Calculated properties

## the sublimation 1/2 Ga2(C2H7N2)2(Me)4(s) → GaC4H13N2(g) (C2H7N2 has SMILES CN(C)[NH-]), molecular crystal, space group P-1, 1 formula unit per primitive cell
r2SCAN+rVV10//rev-vdW-DF2 results
remark: the same calculation in rev-vdW-DF2 missed its lab check on differences between like compounds
static sublimation energy (no vibrations): 151.9 kJ/mol
sublimation enthalpy at 298 K: 144.2 kJ/mol

## Sc-doped layered hexagonal GaN (12.5% of cation sites, layers held flat), zero stress, one Ga42Sc6N48 special quasirandom structure (SQS)
LDA results
remark: not checked against measurements
energy relative to the wurtzite phase: 363.3 meV per formula unit

## HCOOH adsorbed on bare NiAl(110), coverage 1.08 per nm², intact
r2SCAN+rVV10 results
shortest bond from adsorbate C to surface Ni: 1.96 Å
shortest bond from adsorbate O to surface Al: 1.80 Å
largest change in C-O bond length on adsorption: 0.227 Å
largest change in C-H bond length on adsorption: -0.006 Å
largest change in O-H bond length on adsorption: 0.002 Å

## bulk solid MgO in Fm-3m, etch reaction MgO(s) + 2 HCOOH(g) → Mg(HCOO)2(g) + H2O(g)
RPBE//r2SCAN+rVV10 results
remark: only r2SCAN+rVV10 has a lab check's verdict
overall reaction energy per atom removed: 0.31 eV

## Al at the Σ9 (221)[1-10] symmetric tilt grain boundary in fcc Rh, one solute atom per 0.87 nm²
RPBE results
remark: only its sign in r2SCAN was checked against measurements
Rice-Wang change in the work of separation per solute atom (negative if embrittling) (solute at its most stable site on either fracture surface): -0.17 eV

## bare TiSi2 (C54) (001), HfCl4 adsorbed, in-plane cell area 1.57 nm², pressure of the gas 10 Pa
transition-state theory on r2SCAN+rVV10 results
remark: not checked against measurements; the slab has a lower form
log10 of the equilibrium fractional coverage by the intact molecule, ignoring reactions (250 °C): 0.0

## unpassivated, adsorbate-free p(2x2) Ge(100) with asymmetric surface dimers, reaction PH3 → PH2* + H*, supercell area of 1.28 nm²
rev-vdW-DF2//r2SCAN+rVV10 results
remark: not checked against measurements
reaction energy (from the separated reactants to the adsorbed products): -1.03 eV

## polar orthorhombic (Pca21) HfO2 with Mg on 9.38% of the cation sites and compensating vacancies on 4.69% of the O sites, stress-free, one quasi-random Hf29Mg3O61 cell, single domain, axis 1 the long one and 3 along the polarization as counted from fluorite
LDA results
remark: not checked against measurements; uncertain, as one strain is very soft; functionals disagree widely
piezoelectric constant d33: -6.3 pm/V

## Mo(CO)3 adsorbed on Mo(110)
r2SCAN+rVV10//rev-vdW-DF2 results
remark: the same calculation in rev-vdW-DF2 missed its lab check
formation energy (against Mo(s), CH4(g), H2O(g) and H2(g)): 2.81 eV

## single uncharged rhodium atom in free space, energetically lowest solution found without spin restriction
scalar-relativistic r2SCAN results
net number of unpaired spins: 3
highest occupied orbital energy: -4.94 eV

## the gas-phase dissociation BH2(NHtBu) → BH2 + NHtBu
r2SCAN-D4//ωB97X-D3(BJ) results
remark: not checked against measurements
bond dissociation energy at 0 K: 5.54 eV

## amorphous In-Ga oxide (In:Ga = 1:1), In atom (neighbours O at 2.05, 2.06, 2.08 and 2.09 Å; nearest metal In at 3.29 Å; 2.22 Å from the defect) at an O vacancy (charge +2; the missing O was bonded to 3 In and 1 Ga; nearest metals In at 2.2 Å, Ga at 2.3 Å, In at 2.5 Å, In at 2.6 Å and Ga at 3.8 Å)
LAK ΔSCF on r2SCAN geometries results
remark: not checked against measurements; a learned potential made the glass; without the cell's charged background, about 0.2 eV higher per unit of positive charge
core-level In 3d binding-energy shift (relative to its element's mean in the defect-free film): 0.88 eV

## surface reaction CH2CCH2_ads → CH2CCH_ads + H_ads on RhAl(110), Al/Rh termination
r2SCAN+rVV10//rev-vdW-DF2 results
remark: not checked against measurements
reaction energy (each species adsorbed separately): -0.46 eV

## gaseous SiH(NH2)3⁺, doublet, cation of: triaminosilane
ωB97X-D3(BJ) results
lowest Hirshfeld spin population on one amido ligand: 0.01
highest Hirshfeld spin population on one amido ligand: 0.48

## Te-doped 3C-SiC (F-43m, 4.5×10²⁰ cm⁻³, 0.926% of C sites substituted), ordered neutral dopants, r2SCAN lattice parameters of the pristine host, site symmetry -43m
r²SCAN results
remark: not checked against measurements
mean nearest-neighbor distance of Te: 2.360 Å
displacement of Te from the lattice site: 0.00 Å
mean nearest-neighbor distance of the replaced atom in the undoped host: 1.887 Å

## gas-phase reaction Ge(OiPr)2 → Ge(OiPr) + OiPr
ωB97M(2)//PBE0-D3(BJ) results
remark: not checked against measurements
bond dissociation enthalpy at 298 K: 400.5 kJ/mol